Computed values

VNb2S3Se3 in P3m1, on the lattice of TaNb2S3Se3 by r2SCAN+D3(BJ) → nearest-neighbor distance averaged over all atoms 2.484 Å, ⟨dNN⟩ (V site, 6-fold coordination) 2.447 Å
MoV2Se2Te4 in P3m1, #156, fixed Nb2MoSe2Te4 cell by r2SCAN+rVV10 → nearest-neighbor distance averaged over all atoms 2.661 Å, ⟨dNN⟩ (V site, 6-fold coordination) 2.696 Å
ZrSn2S6, sheet by r2SCAN → nearest-neighbor distance averaged over all atoms 2.565 Å, thickness d from the bottommost to the topmost atom 2.942 Å, lattice constant a 3.672 Å, b-axis length 19.22 Å, ⟨dNN⟩ (Zr site, 6-fold coordination) 2.584 Å
Sn2As2Te5 in P-3m1, #164, -1.5% biaxial (0001) strain at constant perpendicular cell length by r2SCAN+rVV10 → nearest-neighbor distance averaged over all atoms 2.958 Å, shortest bond length from As to its first coordination sphere 2.831 Å, distance from As to its farthest first-shell neighbor 3.017 Å
Mg2Hg2S3Te in P4mm, #99, fixed Hg2Cd2S3Te cell by r2SCAN → nearest-neighbor distance averaged over all atoms 2.620 Å, mean radius of the first coordination shell around the magnesium site 2.723 Å
Mo6W in C2/m, #12, +1.6% biaxial (001) strain at constant perpendicular cell length by r2SCAN → nearest-neighbor distance averaged over all atoms 2.737 Å, shortest bond length from W to its first coordination sphere 2.737 Å, distance from W to its farthest first-shell neighbor 2.776 Å
trirutile copper(II) tantalate, -4.5% axial strain along [110] at fixed cross-section by r2SCAN → nearest-neighbor distance averaged over all atoms 1.957 Å, shortest bond length from Cu to its first coordination sphere 1.937 Å, distance from Cu to its farthest first-shell neighbor 2.140 Å
Ni2PbGa2 in P63/mmc, on the lattice of Pt2PbGa2 by r2SCAN → nearest-neighbor distance averaged over all atoms 2.583 Å, ⟨dNN⟩ (Ni site, 8-fold coordination) 2.735 Å
SnHfSe2Te2 in P3m1, #156, fixed HfTiSe2Te2 cell by r2SCAN+D3(BJ) → nearest-neighbor distance averaged over all atoms 2.749 Å, ⟨dNN⟩ (Sn site, 6-fold coordination) 2.784 Å
AlGa2In2Sb5 in C2221, #20, +1% biaxial (001) strain at constant perpendicular cell length by r2SCAN → nearest-neighbor distance averaged over all atoms 2.724 Å, shortest bond length from Al to its first coordination sphere 2.688 Å, distance from Al to its farthest first-shell neighbor 2.699 Å
SiO2 in Cc, +4.5% shear strain between [010] and [001] by HSE06 → nearest-neighbor distance averaged over all atoms 1.606 Å, shortest bond length from Si to its first coordination sphere 1.603 Å, distance from Si to its farthest first-shell neighbor 1.613 Å
Hf3S5Se in Cm, #8, +2.25% [010]/[100] shear strain by HSE06+D3 → nearest-neighbor distance averaged over all atoms 2.536 Å, shortest bond length from Hf to its first coordination sphere 2.517 Å, distance from Hf to its farthest first-shell neighbor 2.663 Å